Simulation summary

Q: What does r2SCAN give for Ta3VW6 [P2_1/m]?
A: The electrons per atom (filled shells, Ta 5d) is 4.0, the band centre from the Fermi level (filled shells, Ta 5d) is -2.27 eV, the electrons per atom (filled shells, V 3d) is 3.9, the band centre from the Fermi level (filled shells, V 3d) is -1.51 eV, the electrons per atom (filled shells, W 5d) is 5.0 and the band centre from the Fermi level (filled shells, W 5d) is -2.29 eV.

Task: estimate the r2SCAN result for Mg2RuZn3 [R-3m].
Answer: permittivity at 633 nm (ε1) 5.7 and permittivity at 633 nm (ε2) 16

Q: What does r2SCAN give for KTmS2 [R-3m]?
A: The mean Bader basin volume (K) is 20.8 Å³, the mean Bader basin volume (Tm) is 14.5 Å³ and the mean Bader basin volume (S) is 32.4 Å³.

Task: estimate the r2SCAN result for Sc6SbP3S2 [C2/m].
Answer: shear modulus 63.7 GPa, Young's modulus 156 GPa, Poisson ratio 0.22, density 3.88 g/cm³, hydrostatic bulk modulus 94.2 GPa and universal anisotropy index 0.36

Q: What does r2SCAN give for Ta2CoRu5B2 [P4/mbm]?
A: The nearest neighbours (Ru–B) is 2.16 Å, the nearest neighbours (Co–Ru) is 2.55 Å and the nearest neighbours (Ta–B) is 2.58 Å.

Q: What does HSE06 give for Tl2Cr2AsS6 [C2/m]?
A: The calculated band gap is 0.9 eV.

Q: What does r2SCAN give for Ti8C5O3 [R-3m]?
A: The shear modulus is 172 GPa, the Young's modulus is 419 GPa, the Poisson ratio is 0.22, the density is 5.10 g/cm³, the hydrostatic bulk modulus is 250 GPa and the universal anisotropy index is 0.01.

Q: What does r2SCAN give for Y3AgIn3 [C2/m]?
A: The mean Bader charge (Y) is 1.60 e, the mean Bader charge (Ag) is -1.06 e and the mean Bader charge (In) is -1.25 e.

Q: What does r²SCAN+rVV10 give for CsLiTlSb [R3m]?
A: The hole mass (in the ab plane) is 0.74 m_e and the hole mass (along c) is 0.27 m_e.

Task: estimate the r2SCAN result for VCoRuIr [Pmmm].
Answer: plasma frequency 4.61 eV, rms Fermi velocity 3.38 ×10⁵ m/s, resistivity times mean free path 8.72 ×10⁻¹⁶ Ω m², lowest plasma frequency 4.18 eV, highest plasma frequency 4.87 eV and resistivity times mean free path along best axis 7.56 ×10⁻¹⁶ Ω m²

Task: estimate the r²SCAN+U result for Cu3ZnCo4O12 [Im-3].
Answer: volume 9 Å³ per atom

Q: What does r²SCAN+rVV10 give for Tl4Tb3ErS8 [R-3m] (remark: 4f levels left out)?
A: The energy above hull is 1 meV/atom, the density is 6.94 g/cm³ and the formation energy with spin-orbit coupling is -1.699 eV/atom.